SiO₂(101) (α-cristobalite, single SiOH: 4.9 nm⁻²), Sb atom (in C2H6NSb; bonded to N, and to O of the surface) of the adsorbed product of the step O-Sb(NMe2)2* + H → O-Sb(NMe2)* + HNMe2 (earlier: Sb(NMe2)3 binds at O-H and loses NMe2 as HNMe2), coverage 0.61 per nm² by r²SCAN ΔSCF on r²SCAN+rVV10 geometries (remark: not checked against measurements; the product may have lower forms; about the mean of a spin-split line) → initial-state part of the Sb 3d5/2 shift (relative to Sb bonded to 3 N in gaseous Sb(NMe2)3) 0.83 eV